Computed values

Task: estimate the LAK on r2SCAN geometries result for an In atom (bonded to 6 O; to 5 O without the defect; 2.58 Å from the defect) at interstitial H (charge +1; as a hydroxyl; nearest metals In at 2.6 Å, In at 2.6 Å, In at 2.8 Å, Ga at 2.8 Å and Ga at 3.0 Å) in a-In-Ga-O (cation ratio In:Ga = 2:1) (remark: such values missed their lab check, which had only other elements; a learned potential made the glass).
Answer: C_Q (e²qQ/h) of ¹¹⁵In -290 MHz

Q: What does LAK on r2SCAN geometries give for an In atom (bonded to 6 O; 2.97 Å from the defect) at interstitial H (charge -1; as a hydroxyl; nearest metals Zn at 2.4 Å, In at 2.6 Å, In at 2.9 Å, In at 3.0 Å and In at 3.0 Å) in a-In-Zn-O (cation ratio In:Zn = 5:1) (remark: such values missed their lab check, which had only other elements; a learned potential made the glass; the structure isn't a minimum in HSE06; it may ionize in a larger cell; metals trap two of the electrons, and in HSE06 such forms are almost never as stable as charge +1; includes a lasting rearrangement of the glass)?
A: The C_Q (e²qQ/h) of ¹¹⁵In is 200 MHz.

Q: What does r2SCAN meta-GGA give for an In atom (bonded to 5 O; 2.67 Å from the defect) at interstitial H (charge +1; as a hydroxyl; nearest metals Zn at 2.4 Å, In at 2.6 Å, In at 2.7 Å, In at 2.7 Å and Zn at 3.0 Å) in amorphous In-Zn oxide (In:Zn = 2:1) (remark: such values missed their lab check, which had only other elements; a learned potential made the glass; includes a lasting rearrangement of the glass; the sign means little, as η is near 1)?
A: The C_Q (e²qQ/h) of ¹¹⁵In is -261 MHz and the electric field gradient asymmetry parameter is 0.92.